Relaxed structures from a DFT study of these cases:
- tricarbonyl(trimethylenemethane)ruthenium adsorbed on α-cristobalite SiO2(101) with 4.9 OCH3 per nm²
- the reaction Ru(tmm)(CO)3 → Ru(tmm)(CO)2* + CO (Ru(tmm)(CO)3 = tricarbonyl(trimethylenemethane)ruthenium) on α-cristobalite SiO2(101) with 4.9 OCH3 per nm²

They can include metastable forms and reference structures, such as a clean host or a free molecule. Learned potentials proposed many of the starting structures, and made any amorphous part.

A slab (C8H32O64Si32), relaxed in r2SCAN+rVV10 with the first 40 atoms held:
136
Lattice="12.8567 0 0 -2.0524 12.6918 0 0 0 30" pbc="T T F"
H 7.08 2.814 6
H 3.353 5.987 6
H -0.375 9.16 6
H 8.755 12.333 6
H 1.73 0.184 6.474
H 10.859 3.357 6.474
H 7.132 6.53 6.474
H 3.405 9.703 6.474
O 5.86 1.102 7.332
O 2.133 4.275 7.332
O 11.262 7.448 7.332
O 7.535 10.621 7.332
Si 6.589 2.542 7.355
Si 2.862 5.715 7.355
Si -0.866 8.888 7.355
Si 8.264 12.061 7.355
Si 2.254 0.294 7.843
O 9.266 0.518 7.774
Si 11.383 3.467 7.843
O 5.539 3.691 7.774
Si 7.656 6.64 7.843
O 1.812 6.864 7.774
Si 3.929 9.813 7.843
O 10.942 10.037 7.774
O 0 2.816 7.898
O 9.129 5.989 7.898
O 5.402 9.162 7.898
O 1.675 12.335 7.898
Si 5.232 0.017 8.345
O 2.383 1.84 8.29
Si 1.505 3.19 8.345
O 11.512 5.013 8.29
Si 10.634 6.363 8.345
O 7.785 8.186 8.29
Si 6.907 9.536 8.345
O 4.058 11.358 8.29
O 7.806 2.577 8.414
O 4.078 5.75 8.414
O 0.351 8.923 8.414
O 9.48 12.096 8.414
Si 9.104 1.718 8.844
Si 5.378 4.892 8.849
Si 1.649 8.065 8.843
Si 10.777 11.238 8.841
O 10.407 2.674 8.866
O 6.68 5.847 8.864
O 2.952 9.02 8.867
O -0.774 12.191 8.867
O 5.269 0.644 9.835
O 1.537 3.825 9.832
O 10.665 6.999 9.832
O 6.943 10.174 9.829
O 8.906 1.106 10.322
O 5.19 4.303 10.339
O 1.445 7.467 10.328
O 10.56 10.635 10.32
Si 4.723 0.378 11.329
O 0.22 2.125 11.304
Si 0.979 3.551 11.32
O 9.346 5.302 11.305
Si 10.106 6.728 11.321
O 5.678 8.44 11.299
Si 6.394 9.888 11.319
O 1.924 11.637 11.33
O 3.689 1.541 11.746
O -0.053 4.714 11.744
O 9.083 7.898 11.748
O 5.347 11.041 11.742
Si 9.529 1.265 11.805
Si 5.795 4.465 11.833
Si 2.055 7.624 11.814
O -0.198 10.116 11.847
Si -1.664 10.79 11.795
O 11.001 0.607 11.884
O 7.265 3.803 11.925
O 3.529 6.975 11.9
O 9.663 2.823 12.207
O 2.188 9.175 12.248
O -1.505 12.344 12.21
Si 12.513 0.998 12.309
Si 8.789 4.178 12.32
O 5.921 6.017 12.257
Si 5.04 7.37 12.33
Si 1.299 10.524 12.307
O 5.937 0.406 12.395
O 2.194 3.583 12.384
O 11.322 6.763 12.384
O 7.609 9.95 12.384
O 8.554 0.494 12.833
Si 3.496 2.739 12.821
O 4.808 3.686 12.846
Si -0.241 5.909 12.822
O 1.079 6.852 12.843
Si 8.903 9.095 12.826
O 10.225 10.036 12.842
Si 5.184 12.241 12.82
O 12.598 1.588 13.816
O 8.929 4.778 13.816
O 5.099 8.019 13.806
O 1.311 11.137 13.809
O 3.212 2.197 14.317
O -0.514 5.376 14.322
O 8.636 8.577 14.329
O 4.93 11.701 14.322
H 3.251 7.435 14.583
H 4.365 0.518 14.749
H 0.645 3.695 14.729
H 9.769 6.876 14.715
C 4.075 8.129 14.779
H 3.687 9.15 14.785
H 6.196 10.104 14.767
H -0.36 10.451 14.839
H 1.096 0.467 14.915
H 10.005 3.353 14.879
H 1.072 9.398 14.939
C 0.733 10.438 14.905
C 0.054 0.794 14.956
C 9.112 3.976 14.976
H 10.204 12.611 15.024
C 4.201 1.536 15.107
H 5.149 2.081 15.085
C 0.474 4.706 15.103
H 1.421 5.254 15.093
C 9.612 7.883 15.103
H 10.566 8.419 15.102
C 5.957 11.109 15.12
H 6.864 11.719 15.1
H 8.241 3.338 15.152
H -0.09 1.414 15.841
H 9.237 4.647 15.826
H 4.5 7.898 15.757
H 1.04 10.941 15.822
H 3.834 1.506 16.134
H 0.105 4.657 16.128
H 9.239 7.825 16.125
H 5.586 11.056 16.144

A slab (C8H32O64Si32), relaxed in r2SCAN+rVV10 with the first 40 atoms held:
136
Lattice="12.8567 0 0 -2.0524 12.6918 0 0 0 30" pbc="T T F"
H 7.08 2.814 6
H 3.353 5.987 6
H -0.375 9.16 6
H 8.755 12.333 6
H 1.73 0.184 6.474
H 10.859 3.357 6.474
H 7.132 6.53 6.474
H 3.405 9.703 6.474
O 5.86 1.102 7.332
O 2.133 4.275 7.332
O 11.262 7.448 7.332
O 7.535 10.621 7.332
Si 6.589 2.542 7.355
Si 2.862 5.715 7.355
Si -0.866 8.888 7.355
Si 8.264 12.061 7.355
Si 2.254 0.295 7.843
O 9.267 0.518 7.774
Si 11.383 3.467 7.843
O 5.539 3.691 7.774
Si 7.656 6.64 7.843
O 1.812 6.864 7.774
Si 3.929 9.813 7.843
O 10.941 10.037 7.774
O 0 2.816 7.898
O 9.129 5.989 7.898
O 5.402 9.162 7.898
O 1.675 12.335 7.898
Si 5.232 0.017 8.345
O 2.383 1.84 8.29
Si 1.505 3.19 8.345
O 11.512 5.013 8.29
Si 10.634 6.363 8.345
O 7.785 8.186 8.29
Si 6.907 9.536 8.345
O 4.058 11.358 8.29
O 7.806 2.577 8.414
O 4.078 5.75 8.414
O 0.351 8.923 8.414
O 9.481 12.096 8.414
Si 9.104 1.718 8.846
Si 5.373 4.891 8.841
Si 1.648 8.065 8.836
Si 10.78 11.238 8.842
O 10.405 2.677 8.866
O 6.68 5.844 8.868
O 2.953 9.018 8.866
O -0.775 12.194 8.864
O 5.276 0.661 9.825
O 1.54 3.832 9.829
O 10.665 6.973 9.848
O 6.95 10.156 9.84
O 8.923 1.108 10.33
O 5.142 4.291 10.319
O 1.428 7.453 10.309
O 10.596 10.626 10.321
Si 4.744 0.362 11.318
O 0.252 2.115 11.292
Si 1.008 3.541 11.326
O 5.728 8.417 11.347
Si 6.447 9.865 11.346
O 1.956 11.618 11.288
O 9.415 5.269 11.377
Si 10.166 6.701 11.363
Si 9.558 1.243 11.811
O 3.696 1.499 11.765
O 7.273 3.742 11.771
Si 5.801 4.407 11.786
O -0.025 4.691 11.784
O 3.572 6.919 11.76
Si 2.106 7.6 11.763
O 9.129 7.852 11.817
O -0.135 10.115 11.84
Si -1.601 10.789 11.788
O 5.388 10.996 11.793
O 11.037 0.606 11.875
O 2.274 9.152 12.179
O -1.45 12.347 12.185
Si 12.554 0.987 12.304
O 9.661 2.795 12.253
Si 8.754 4.131 12.297
O 5.944 5.95 12.252
Si 5.053 7.301 12.284
Si 1.376 10.491 12.283
O 5.978 0.403 12.359
O 2.241 3.573 12.369
O 11.394 6.735 12.412
O 7.673 9.911 12.395
O 8.593 0.454 12.837
Si 3.518 2.708 12.828
O 4.861 3.623 12.838
O 1.162 6.852 12.828
O 10.285 10.048 12.835
Si 5.203 12.23 12.826
Si -0.144 5.903 12.856
Si 8.991 9.087 12.859
O -0.222 1.578 13.805
O 8.676 4.701 13.813
O 4.999 7.897 13.793
O 1.452 11.075 13.793
H 7.648 6.953 14.197
O 3.238 2.189 14.329
O 4.896 11.742 14.336
H 11.389 3.749 14.36
O -0.207 5.411 14.386
O 8.893 8.622 14.398
H 1.01 0.172 14.723
H 4.354 0.472 14.698
H 7.09 3.674 14.688
H 3.439 6.841 14.691
H 5.874 9.957 14.741
C 8.142 3.916 14.871
C 4.479 7.126 14.873
H 2.683 9.798 14.87
C 1.696 10.261 14.936
C 0.231 0.896 14.969
H 8.702 2.983 14.992
C 11.64 4.61 14.984
H 5.074 6.219 15.026
C 8.026 7.645 14.952
H 0.934 9.483 15.038
C 4.2 1.474 15.1
H 5.159 2.002 15.119
C 5.83 10.987 15.104
H 6.831 11.426 15.058
H 10.742 5.204 15.16
H 7.184 8.135 15.446
H 12.253 0.382 15.453
H 0.646 1.64 15.648
H 8.591 7.073 15.69
H 8.215 4.496 15.791
H 4.527 7.738 15.774
H 1.663 10.907 15.814
H 12.03 4.247 15.936
H 3.818 1.403 16.119
H 5.488 10.991 16.139

A slab (C14H38O66RuSi32), relaxed in r2SCAN+rVV10 with the first 40 atoms held:
151
Lattice="12.8567 0 0 -2.0524 12.6918 0 0 0 30" pbc="T T F"
H 7.08 2.814 6
H 3.353 5.987 6
H -0.375 9.16 6
H 8.755 12.333 6
H 1.73 0.184 6.474
H 10.859 3.357 6.474
H 7.132 6.53 6.474
H 3.405 9.703 6.474
O 5.86 1.102 7.332
O 2.133 4.275 7.332
O 11.262 7.448 7.332
O 7.535 10.621 7.332
Si 6.589 2.542 7.355
Si 2.862 5.715 7.355
Si -0.866 8.888 7.355
Si 8.264 12.061 7.355
Si 2.254 0.295 7.843
O 9.267 0.518 7.774
Si 11.383 3.467 7.843
O 5.539 3.691 7.774
Si 7.656 6.64 7.843
O 1.812 6.864 7.774
Si 3.929 9.813 7.843
O 10.941 10.037 7.774
O 0 2.816 7.898
O 9.129 5.989 7.898
O 5.402 9.162 7.898
O 1.675 12.335 7.898
Si 5.232 0.017 8.345
O 2.383 1.84 8.29
Si 1.505 3.19 8.345
O 11.512 5.013 8.29
Si 10.634 6.363 8.345
O 7.785 8.186 8.29
Si 6.907 9.536 8.345
O 4.058 11.358 8.29
O 7.806 2.577 8.414
O 4.078 5.75 8.414
O 0.351 8.923 8.414
O 9.481 12.096 8.414
Si 9.1 1.718 8.841
Si 5.373 4.891 8.841
Si 1.645 8.065 8.834
Si 10.782 11.24 8.845
O 10.406 2.672 8.867
O 6.68 5.845 8.867
O 2.954 9.014 8.866
O -0.774 12.197 8.864
O 5.284 0.657 9.826
O 1.536 3.797 9.846
O 10.691 6.98 9.843
O 6.961 10.153 9.844
O 8.878 1.104 10.313
O 5.151 4.293 10.32
O 1.401 7.446 10.3
O 10.622 10.646 10.338
Si 4.779 0.369 11.331
O 5.727 8.421 11.342
Si 6.456 9.86 11.35
O 1.985 11.63 11.327
Si 1.068 3.542 11.371
O 9.471 5.26 11.37
Si 10.208 6.692 11.357
O 0.353 2.102 11.457
O 11.052 0.594 11.708
O 7.319 3.772 11.72
O 3.573 6.897 11.678
Si 2.118 7.597 11.735
Si 9.575 1.235 11.764
O 3.743 1.515 11.781
Si 5.844 4.422 11.771
O 0.029 4.694 11.815
O 9.15 7.83 11.801
Si -1.575 10.8 11.807
O 5.416 10.997 11.814
O -0.104 10.146 11.869
O 2.309 9.147 12.13
O 9.7 2.783 12.206
O 5.952 5.97 12.235
Si 12.492 0.963 12.346
Si 8.798 4.118 12.278
Si 5.028 7.3 12.256
Si 1.419 10.484 12.313
O -1.472 12.341 12.27
O 6.028 0.413 12.356
O 2.329 3.62 12.382
O 11.431 6.744 12.411
O 7.69 9.88 12.402
O 8.653 0.448 12.825
Si 3.595 2.731 12.841
O 4.946 3.626 12.845
O 1.199 6.867 12.834
Si 9.017 9.067 12.831
O 10.317 10.001 12.83
Si 5.252 12.245 12.836
Si -0.107 5.917 12.871
H 7.428 7.173 13.697
O 8.721 4.662 13.8
O 4.895 7.902 13.755
O 1.511 10.987 13.844
O 12.2 1.416 13.866
O 3.33 2.225 14.346
O -0.178 5.437 14.404
O 8.878 8.52 14.376
O 4.966 11.787 14.355
H -0.774 8.929 14.486
H 11.285 3.898 14.576
H 3.338 6.818 14.627
C 7.827 7.563 14.631
H 4.34 0.444 14.714
H 0.756 2.703 14.69
C 4.364 7.135 14.834
H 3.204 10.221 14.769
H 11.008 11.198 14.791
H 1.095 0.973 14.905
C 0.306 1.726 14.872
H 8.847 2.868 14.86
H 7.243 3.646 14.852
C 8.322 3.828 14.886
H 1.729 9.225 14.941
H 5.991 10.055 14.861
C 2.122 10.242 14.903
H 10.705 5.52 15.03
H 4.978 6.247 15.019
C 4.273 1.462 15.1
H 5.265 1.922 15.069
C 11.56 4.843 15.053
H 6.911 11.565 15.089
H 8.252 6.736 15.191
H 7.041 8.05 15.205
C 5.923 11.103 15.165
C -0.81 8.807 15.564
H 4.368 7.763 15.724
H -0.216 1.743 15.829
H 8.571 4.342 15.815
H 1.877 10.745 15.838
C 10.978 10.978 15.849
H -0.251 7.973 15.971
H 3.925 1.437 16.132
H 11.841 4.656 16.089
H 5.588 11.157 16.199
Ru 9.968 9.015 16.361
C -1.05 9.951 16.383
H 10.684 11.79 16.503
C 9.79 7.293 17.08
C 8.477 9.739 17.254
O 9.768 6.279 17.633
C -1.37 9.617 17.753
O 7.629 10.217 17.874
H -0.846 8.791 18.218
H -1.658 10.418 18.424

A slab (C14H38O66RuSi32), relaxed in r2SCAN+rVV10 with the first 40 atoms held:
151
Lattice="12.8567 0 0 -2.0524 12.6918 0 0 0 30" pbc="T T F"
H 7.08 2.814 6
H 3.353 5.987 6
H -0.375 9.16 6
H 8.755 12.333 6
H 1.73 0.184 6.474
H 10.859 3.357 6.474
H 7.132 6.53 6.474
H 3.405 9.703 6.474
O 5.86 1.102 7.332
O 2.133 4.275 7.332
O 11.262 7.448 7.332
O 7.535 10.621 7.332
Si 6.589 2.542 7.355
Si 2.862 5.715 7.355
Si -0.866 8.888 7.355
Si 8.264 12.061 7.355
Si 2.254 0.294 7.843
O 9.266 0.518 7.774
Si 11.383 3.467 7.843
O 5.539 3.691 7.774
Si 7.656 6.64 7.843
O 1.812 6.864 7.774
Si 3.929 9.813 7.843
O 10.942 10.037 7.774
O 0 2.816 7.898
O 9.129 5.989 7.898
O 5.402 9.162 7.898
O 1.675 12.335 7.898
Si 5.232 0.017 8.345
O 2.383 1.84 8.29
Si 1.505 3.19 8.345
O 11.512 5.013 8.29
Si 10.634 6.363 8.345
O 7.785 8.186 8.29
Si 6.907 9.536 8.345
O 4.058 11.358 8.29
O 7.806 2.577 8.414
O 4.078 5.75 8.414
O 0.351 8.923 8.414
O 9.48 12.096 8.414
Si 9.1 1.716 8.842
Si 5.373 4.892 8.84
Si 1.647 8.064 8.836
Si 10.782 11.241 8.847
O 10.405 2.672 8.867
O 6.68 5.845 8.867
O 2.953 9.016 8.866
O -0.774 12.197 8.864
O 5.28 0.667 9.82
O 1.546 3.816 9.838
O 6.959 10.157 9.842
O 10.675 6.963 9.852
O 8.877 1.091 10.311
O 5.147 4.293 10.318
O 1.418 7.445 10.304
O 10.623 10.659 10.345
Si 4.77 0.388 11.323
Si 6.453 9.88 11.35
O 1.979 11.646 11.326
O 0.317 2.124 11.392
Si 1.053 3.556 11.354
O 9.433 5.3 11.448
Si 10.202 6.715 11.376
O 5.739 8.434 11.36
O 11.044 0.587 11.728
O 7.31 3.759 11.721
O 3.588 6.916 11.709
Si 2.127 7.604 11.743
Si 9.565 1.228 11.766
O 3.73 1.533 11.765
Si 5.839 4.422 11.768
O 0.021 4.714 11.798
O 9.176 7.889 11.804
Si -1.577 10.837 11.815
O 5.403 11.014 11.798
O -0.113 10.165 11.884
O 2.302 9.16 12.13
O 9.701 2.784 12.178
O 5.972 5.97 12.223
O 6.023 0.446 12.34
Si 12.493 0.995 12.324
Si 8.782 4.104 12.298
Si 5.054 7.303 12.272
Si 1.416 10.5 12.309
O -1.456 12.383 12.258
O 2.297 3.61 12.388
O 11.435 6.764 12.416
O 7.686 9.924 12.401
O 8.636 0.453 12.834
Si 3.579 2.738 12.835
O 4.923 3.645 12.841
O 1.204 6.872 12.836
Si 9.017 9.12 12.837
Si 5.228 12.255 12.828
Si -0.106 5.927 12.868
O 10.299 10.08 12.854
H 7.738 6.95 13.689
O 12.23 1.496 13.833
O 8.685 4.561 13.848
O 4.956 7.882 13.783
O 1.531 11.012 13.837
O 3.325 2.221 14.338
O 4.888 11.78 14.33
O -0.18 5.435 14.396
O 8.881 8.564 14.379
H 11.327 3.853 14.517
C 7.997 7.448 14.622
H 4.365 0.456 14.704
H 3.355 6.916 14.708
H 3.028 9.894 14.744
H 0.829 2.651 14.762
H 7.292 3.34 14.795
H 5.747 9.954 14.82
H 9.468 11.867 14.83
H 1.08 0.894 14.87
C 0.33 1.687 14.876
H 8.975 2.758 14.855
C 8.339 3.647 14.885
H 4.945 6.15 14.948
C 4.421 7.107 14.858
C 1.992 10.192 14.912
H -1.199 10.602 14.858
C 11.581 4.786 15.03
H 10.706 5.439 15.043
H 1.368 9.302 15.022
C 4.274 1.47 15.095
H 5.257 1.95 15.077
H 7.097 7.813 15.112
C 5.776 11.001 15.133
H 6.803 11.367 15.064
H 8.52 6.744 15.264
H -0.209 1.66 15.822
H 8.479 4.155 15.84
H 4.557 7.676 15.778
H 1.931 10.785 15.825
C -1.359 10.45 15.918
C 9.391 11.669 15.894
H 3.916 1.432 16.124
H 11.877 4.566 16.055
H 5.442 11.075 16.167
Ru 9.509 9.491 16.418
H 8.629 12.226 16.426
H -0.532 10.034 16.478
C 10.555 11.259 16.61
C 10.209 7.884 17.106
C 7.806 9.299 17.179
O 10.678 6.962 17.616
O 6.803 9.247 17.75
C 10.269 10.79 17.947
H 11.082 10.376 18.532
H 9.502 11.298 18.519

A slab (C15H38O67RuSi32), relaxed in r2SCAN+rVV10 with the first 40 atoms held:
153
Lattice="12.8567 0 0 -2.0524 12.6918 0 0 0 30" pbc="T T F"
H 7.08 2.814 6
H 3.353 5.987 6
H -0.375 9.16 6
H 8.755 12.333 6
H 1.73 0.184 6.474
H 10.859 3.357 6.474
H 7.132 6.53 6.474
H 3.405 9.703 6.474
O 5.86 1.102 7.332
O 2.133 4.275 7.332
O 11.262 7.448 7.332
O 7.535 10.621 7.332
Si 6.589 2.542 7.355
Si 2.862 5.715 7.355
Si -0.866 8.888 7.355
Si 8.264 12.061 7.355
Si 2.254 0.294 7.843
O 9.266 0.518 7.774
Si 11.383 3.467 7.843
O 5.539 3.691 7.774
Si 7.656 6.64 7.843
O 1.812 6.864 7.774
Si 3.929 9.813 7.843
O 10.942 10.037 7.774
O 0 2.816 7.898
O 9.129 5.989 7.898
O 5.402 9.162 7.898
O 1.675 12.335 7.898
Si 5.232 0.017 8.345
O 2.383 1.84 8.29
Si 1.505 3.19 8.345
O 11.512 5.013 8.29
Si 10.634 6.363 8.345
O 7.785 8.186 8.29
Si 6.907 9.536 8.345
O 4.058 11.358 8.29
O 7.806 2.577 8.414
O 4.078 5.75 8.414
O 0.351 8.923 8.414
O 9.48 12.096 8.414
Si 9.1 1.718 8.842
Si 5.377 4.891 8.842
Si 1.648 8.065 8.842
Si 10.78 11.24 8.845
O 10.408 2.669 8.867
O 6.679 5.848 8.866
O 2.953 9.017 8.867
O -0.775 12.195 8.865
O 5.275 0.646 9.835
O 1.547 3.81 9.844
O 10.644 6.985 9.838
O 6.972 10.173 9.827
O 8.859 1.118 10.318
O 5.186 4.28 10.321
O 1.43 7.459 10.32
O 10.597 10.653 10.336
Si 4.723 0.369 11.326
O 0.236 2.108 11.308
Si 0.999 3.533 11.34
Si 10.121 6.712 11.34
O 5.649 8.465 11.276
Si 6.398 9.895 11.306
O 1.903 11.639 11.3
O 9.391 5.273 11.376
O 3.693 1.537 11.744
O 5.358 11.061 11.692
O 10.966 0.569 11.8
Si 9.501 1.253 11.792
Si 5.802 4.455 11.802
O -0.022 4.702 11.777
O 3.54 6.945 11.836
Si 2.072 7.612 11.793
O 9.082 7.867 11.783
Si -1.651 10.814 11.825
O 7.27 3.798 11.91
O -0.18 10.159 11.917
O 9.671 2.799 12.222
O 5.937 6.016 12.197
O 2.219 9.166 12.208
Si 12.445 1.007 12.285
Si 5.042 7.358 12.273
Si 1.346 10.521 12.319
O -1.545 12.366 12.269
O 5.93 0.39 12.399
O 2.196 3.528 12.43
Si 8.787 4.143 12.365
O 11.363 6.78 12.369
O 7.596 9.92 12.391
O 8.546 0.478 12.838
Si 3.539 2.72 12.841
O 4.816 3.709 12.836
Si -0.212 5.918 12.832
O 1.117 6.849 12.845
Si 8.908 9.091 12.832
O 10.22 10.036 12.835
Si 5.179 12.221 12.81
O 12.388 1.667 13.765
O 5.089 7.991 13.763
O 1.465 11.115 13.819
O 8.87 4.6 13.912
H 7.742 6.34 14.174
O -0.511 5.436 14.34
O 4.924 11.608 14.278
O 3.499 2.178 14.357
O 8.669 8.59 14.35
H 2.417 0.41 14.524
H 6.936 4.819 14.646
C 7.89 5.355 14.619
H 10.604 1.223 14.733
H 6.462 2.297 14.673
H 6.165 10.003 14.732
C 11.681 1.071 14.847
H 0.6 3.754 14.817
H 3.52 7.135 14.833
H 10.105 7.142 14.809
H 1.529 1.894 14.946
C 4.601 7.293 14.903
H 9.835 12.689 14.918
C 2.495 1.394 14.992
H 5.09 6.321 15.009
H 1.218 9.402 14.992
H 2.853 10.122 14.989
C 1.783 10.339 14.971
C 5.928 11.005 15.091
H 6.84 11.61 15.101
C 0.447 4.778 15.163
H 1.405 5.305 15.158
C 9.728 8.1 15.174
H 10.554 8.816 15.205
H 8.101 2.676 15.427
C 7.124 2.218 15.529
H 8.247 5.477 15.641
H 4.963 0.71 15.726
H 12.008 1.556 15.768
H 4.817 7.897 15.784
H 1.522 10.93 15.85
H 2.788 1.274 16.036
H 5.536 10.949 16.107
H 0.056 4.76 16.18
H 9.329 7.968 16.179
C 6.964 1.113 16.416
O 3.75 4.35 16.436
C 5.618 0.669 16.586
C 4.619 3.7 16.802
H 3.36 12.595 17.325
Ru 6.091 2.677 17.479
C 7.744 1.171 17.613
H 8.734 1.61 17.569
C 7.149 4.179 17.992
O 7.819 5.058 18.298
H 7.591 0.417 18.375
C 5.323 2.328 19.193
O 4.871 2.071 20.213
